r2SCAN run on Ga₂BN₂P [Imm2, No. 44] finished: distance from phosphorus to the furthest atom in its first coordination sphere = 1.988 angstrom
r2SCAN run on TiRu3Al2 [Cmmm] finished: formation energy from the elements = -0.80 eV/atom
r2SCAN run on Al₃In₃N₂As₄ [P3m1, No. 156] finished: electronic DOS in a window of about ±0.4 eV centered on the Fermi energy = 0.080 states/eV per atom
PET-MAD-S 1.6+D3(BJ) (machine-learned potential) run on YSO [Cmce] (remark: without LO-TO splitting) finished: maximum zone-center phonon frequency (no LO-TO splitting) = 575 cm^-1
PBEsol run on NaK₂I₂Br [Immm, No. 71] finished: G_VRH = 7.23 GPa, E_Hill = 18.53 GPa, maximum phonon frequency at Γ (simulation cell) = 140.4 cm^-1, νH = 0.282, aggregate compressional wave velocity VP = 2.719 km/s, transverse wave speed cT in a polycrystalline solid = 1.499 km/s
PBEsol run on Ta4Mo [R-3m], +2.25% uniaxial strain along [11-20] finished: electronic DOS in a window of about ±0.2 eV centered on the Fermi energy = 1.066 states/eV per atom, energy relative to the unstrained structure = 4.797 meV atom⁻¹, uniaxial stress (tension positive) = 4.046 GPa
PBEsol run on ScLaCN₂O₂ [P3m1, No. 156] finished: compression modulus = 119 GPa
HSE12s run on cuprite (cuprous oxide), +0.75% [111] uniaxial strain finished: theoretical Eg^dir = 2.288 eV; vs expt.: unstrained Cu2O (Pn-3m): band gap 2.1 eV (298 K)
PBEsol run on Zn₄BeSeTe₄ [Imm2, No. 44], (100) in-plane biaxial strain of +0.5% finished: V/N = 25.7 Å^3/atom
PBEsol run on V3Hg [Pm-3n] finished: lowest optical phonon frequency at Γ (imaginary shown as negative) = 69.56 cm^-1
non-SCC DFTB+LJ (tight binding) run on CH4 [C2/c], at 2 GPa finished: theoretical E_gap = 20.39 eV
mTASK run on InSc₂N₃ [C2/m, No. 12] finished: theoretical Eg^dir = 2.014 eV